Computed values

1. BiIrTi (F-43m, cubic): DSH calculated band-gap energy 1.0 eV
2. Sn3ZnRu4La2 (P-4m2, tetragonal): DFT-PBEsol formation energy per atom -0.3 eV atom⁻¹